HfZrIr6B in F-43m was studied in DFT-LDA, where its density of states within about 0.4 eV of the Fermi energy equals 0.387 states/eV per atom. The (001) surface of Tl2RuCl2Br4 in C2/m (5.8 Å film) was studied in BLYP+SOC, where its electron work function equals 5.7 eV. A neutral Cu vacancy defect (Vac(Cu)) in Cu2PdY3 in No. 123 (pure-element reservoirs, 24-atom supercell) was studied in HSE06 hybrid DFT (remark: doubtful: it includes the strain energy of another functional's geometry), where its ΔEf equals 1.1 eV. The (010) facet of V5Si in No. 65 (18.3 Å slab) was studied in HSE06 hybrid DFT, where its density of states within about 0.2 eV of the Fermi energy equals 0.554 states/eV per atom. gamma-MoC was studied in SCAN+rVV10, where its density of states within about 0.4 eV of the Fermi energy equals 0.213 states/eV per atom. Sb substituting for Rh in NbRh in P4/mmm (1 in 16) was studied in SOGGA, where its density of states within about 0.4 eV of the Fermi energy equals 0.787 states/eV per atom. Within PET-OMat-S (machine-learned potential), a substitutional Mg impurity at the Ca site (Mg(Ca)) (next to 12 Au and 2 Ca) in BiAu3Ca2 in No. 191 (sublattice concentration 1/12) is found to have a substitution energy E_sub of 1.7 eV. Neutral antisite In on the Al sublattice (In(Al)) (site 4 of 9) in ordered In0.1Al0.9Sb in No. 1 (pure-element reservoirs, 40-atom supercell) was studied in r2SCAN+SOC (remark: doubtful: it includes the strain energy of another functional's geometry), where its ΔEf equals 0.1 eV. Within DFT (PBEsol), a neutral native P interstitial (P(i)) in Na3Ba3PBi2 in No. 157 (27-atom simulation cell) (remark: doubtful) is found to have a M_tot per cell of 0.204 μB and a largest on-site spin moment of 0.027 μB. Within r2SCAN+rVV10, neutral antisite Se on the Te sublattice (Se(Te)) (site 1 of 4) in VMo2Se2Te4 in No. 156 (pure-element reservoirs, 36-atom supercell) is found to have a ΔEf of -0.7 eV. A neutral Al vacancy defect (Vac(Al)) in AlCoIrTa in No. 99 (32-atom simulation cell) was studied in HISS, where its density of states within about 0.4 eV of the Fermi energy equals 0.460 states/eV per atom. Within r2SCAN+D3(BJ), a 2D sheet of NbZr2Se6 in No. 12 (number of layers: 1) is found to have a formation energy from the elements of -1.2 eV/atom. Within r2SCAN+rVV10, a substitutional vanadium impurity at the Ti site in TiCs2P2 in No. 72 (sublattice concentration 1/6) is found to have a M_tot per cell of 1 μB and a largest on-site spin moment of 0.814 μB. Within HISS, a neutral Ge-on-Ni antisite in Y2NiGe3 in P6/mmm (24-atom cell) is found to have a density of states within about 0.4 eV of the Fermi energy of 0.264 states/eV per atom. Sn4TiSe10 in No. 164 was studied in PET-OMAD-S+D3(BJ) (machine-learned potential), where its VRH shear modulus G equals 24.50 GPa, its Hill-averaged Young's modulus equals 62.71 GPa, its second-order elastic constant C11 equals 110.6 GPa, its second-order elastic constant C12 equals 34.48 GPa, its second-order elastic constant C13 equals 28.48 GPa and its second-order elastic constant C33 equals 52.67 GPa. Within r2SCAN+D3(BJ), a neutral vanadium vacancy defect (Va(V)) in VTe4 in No. 66 (30-atom simulation cell) is found to have a computed HOMO-LUMO gap of 0.000 eV.